Simulation summary

We ran LDA on neutral Ga_Al in ordered Ga₀.₅Al₀.₅P [P2₁/m, #11] (32-atom host supercell, chemical potentials taken from the elemental phases) (remark: doubtful: it includes the strain energy of another functional's geometry) and found that its formation enthalpy is 0.16 eV.

We ran r²SCAN on neutral Pd_Al in NbPd₅Al [P4/mmm, #123] (28-atom host supercell, chemical potentials taken from the elemental phases) and found that its formation enthalpy is 2.34 eV.

We ran vdW-DF2 on neutral V_As (site 1 of 4) in Ga₄BAs₄Sb [R3m, #160] (40-atom host supercell, chemical potentials taken from the elemental phases) and found that its formation enthalpy is 0.89 eV.

When neutral V_Cu in Cu₂PtC₆N₈H₆ [P3̄m1, #164] (69-atom host supercell, chemical potentials taken from the elemental phases) is calculated with r²SCAN (remark: doubtful: it includes the strain energy of another functional's geometry), the formation enthalpy is 2.30 eV.

When neutral Te_Bi in In₄BiTe₃ [I4/mmm, #139] (32-atom host supercell, chemical potentials taken from the elemental phases) is calculated with GGA-PBEsol, the formation enthalpy is -0.58 eV.

When neutral P_Ge in CaRh₂GeP [I4mm, #107] (25-atom host supercell, chemical potentials taken from the elemental phases) is calculated with LAK (remark: doubtful: it includes the strain energy of another functional's geometry), the formation enthalpy is -0.30 eV.

When a neutral Sb-on-Pt antisite (next to 11 Pt and 1 Sb) in Pt8Sb [I4/mmm] (27-atom cell, Sb-rich) is calculated with optB88-vdW (remark: doubtful: it includes the strain energy of another functional's geometry), the formation enthalpy is 0.85 eV.

When neutral V_In (6-fold site) in Au₃In₄ [C2/m, #12] (Au-rich environment, 28 atoms per supercell) is calculated with HSE (remark: doubtful: it includes the strain energy of another functional's geometry), the formation enthalpy is 1.21 eV.

When a neutral In vacancy (next to 12 In) in In7Al [Fm-3m] (32-atom cell, Al-rich) is calculated with WC (remark: doubtful: it includes the strain energy of another functional's geometry), the formation enthalpy is 0.13 eV.

When a neutral Zn vacancy in LiZn2GaO4 [I-42m] (32-atom cell, from the pure elements) is calculated with r²SCAN+D3(BJ), the formation enthalpy is 6.46 eV.

When a neutral O interstitial in Pd8Ga2Ge [Immm] (33-atom cell, from the pure elements) is calculated with GGA-PBEsol, the formation enthalpy is -0.32 eV.

We ran GGA-PBEsol on neutral V_Fe (next to 4 Fe, 6 Ni and 2 Pt) in Fe₆PtNi₅ [Cmmm, #65] (36-atom host supercell, chemical potentials taken from the elemental phases) and found that its formation enthalpy is 1.88 eV.